First-principles data

Compound, Symmetry, System, Functional, Remark, Germanium-73 hyperfine tensor eigenvalue closest to zero [MHz], ⁷³Ge hyperfine principal value A2 (ordered by magnitude) [MHz], Largest-magnitude principal value of the ⁷³Ge hyperfine tensor [MHz]
diamond-cubic Ge, Fd-3m, "Bi on Ge's site next to P on Ge's site, at the measured lattice, charge +1, spin 1/2, about Cs symmetry, nucleus: Ge with 4 Ge at 2.44 to 2.45 Å, 8.35 Å from the atom with the most spin, mean of 2 alike", hybrid DFT (HSE06), this charge is never the stable one; the isotropic part lacks core polarization, -15.1, -15.4, -17.5
zincblende SiGe, -, "point defect Pd(Si), an ordered alloy, charge -1, spin 1/2, about C1 symmetry, nucleus: Ge with 3 Si at 2.38 to 2.41 Å and 1 Pd at 2.42 Å, 2.42 Å from the atom with the most spin", hybrid DFT (HSE06), "not the lowest state that a search found; the ground state is unsure; sensitive to the k-mesh; rough, as it's sensitive to the k-mesh; the isotropic part lacks core polarization", -92.5, -93.1, -122
alpha-quartz GeO2, P3121, "Al on Ge's site next to P on Ge's site, charge +1, spin 1/2, about C1 symmetry, nucleus: Ge with 4 O at 1.72 to 1.75 Å, 3.48 Å from the atom with the most spin", hybrid DFT (HSE06), "HSE06, which gave the structure, may spread the hole too far; the isotropic part lacks core polarization", 1.17, 1.33, 1.37